Computed values

r2SCAN run on ordered Ta0.5Nb0.5Ni2Cu in Pmm2, #25 finished: ρ = 10.66 g/cm³, mean nearest-neighbor separation = 2.498 Å, average distance from Nb to its 12 nearest neighbors = 2.607 Å, average distance from Ta to its 12 nearest neighbors = 2.605 Å
PET-OMat-S (machine-learned potential) run on Cu4Pb5Sn3 in P-43m, #215 finished: G_VRH = 16.60 GPa, Hill-averaged Young's modulus = 44.98 GPa, highest phonon frequency at q = 0 for the cell used in the calculation = 127.2 cm^-1, formation energy referenced to the Fm-3m phases of CuSn2 and CuPb2 = 9.238 meV/atom, Poisson's ratio (Voigt–Reuss–Hill average) = 0.355, speed of sound (longitudinal, polycrystalline) = 2.822 km/s
HISS run on HHoO in F-43m, #216 finished: maximum spin magnetic moment on a single atom = 3.947 μ_B
r2SCAN run on Ca4GeS3Te2 in C2, #5 (remark: doubtful) finished: effective mass of electrons = 0.49 m₀
N12 run on BiIn2Ni3 in P-6m2, #187 finished: density of states within about 0.4 eV of the Fermi energy = 0.504 states/eV per atom
r²SCAN+SOC run on CuRu3Ti4 in Pmmm, #47, substitutional tantalum on the titanium site (next to 4 Cu and 4 Ru), site fraction 1/16 finished: density of states within about 0.4 eV of the Fermi energy = 0.546 states/eV per atom
PET-OMAD-S+D3(BJ) (machine-learned potential) run on Bi5S3SbTe6 in Cm, #8, free-standing 2D crystal, 1-layer finished: cleavage energy Ecl = 0.6 J/m^2
WC run on Fe5NbV4 (110) surface in P4/mmm, #123, 5.9 Å slab (remark: doubtful: it includes the strain energy of another functional's geometry) finished: surface energy = 2.9 J/m^2
PET-MAD-S 1.6 (machine-learned potential) run on ordered Sr0.5Ca0.5Al2Po4 in P422, #89 finished: bulk modulus = 25 GPa
PBEsol run on Ag3Au5Ga6 in Amm2, #38 finished: density of states within about 0.4 eV of the Fermi energy = 0.361 states/eV per atom
EAM (force field) run on Co4PtNi4 in I4/mmm (remark: without LO-TO splitting) finished: highest Γ-point phonon frequency = 282 cm^-1
WC run on MgPb2S2Se in P3m1, #156 finished: effective mass of electrons = 0.26 m₀